Computed values

[DFT-LDA] Al₃GaPSb₃ in Pm (remark: doubtful: it includes the strain energy of another functional's geometry): energy of mixing from Ga4PSb3 and Al4PSb3 in the R3m structure = 14.97 meV/atom